crystal	case	functional	remark	activation energy relative to the separately adsorbed reactants [eV]
reaction Ru(acac)* + O* → Ru(CH3C(O)CHC(CH2)O)* + OH* on Ru(10-11)	acac: acetylacetonate	optB88-vdW//rev-vdW-DF2	the same calculation in rev-vdW-DF2 missed its lab check; close to its periodic image, so may depend on the cell's size; the barrier may be too low, as DFT didn't follow the whole path	1.11
reaction of adsorbed cyclo[CCHCHCHCH] with adsorbed O to adsorbed cyclo[CCCHCHCH] and OH on Mo(111)	-	RPBE//rev-vdW-DF2	-	1.01
reaction Ir(MeCp)(chd)* + O* → Ir(cyclo[C(CH2)CHCHCHCH])(chd)* + OH* on Ir(111) precovered with 7.4 O per nm²	1.61 nm² cell, chd: 1,3-cyclohexadiene	RPBE//rev-vdW-DF2	an adsorbed state may be short-lived	0.86
reaction Rh(Me-amd)* + H* → Rh* + HMe-amd* on Rh(111)	HMe-amd: N,N'-dimethylacetamidine, Me-amd: N,N'-dimethylacetamidinate	RPBE//rev-vdW-DF2	the saddle is only one stage's, and another may be higher; DFT didn't follow the whole path	0.53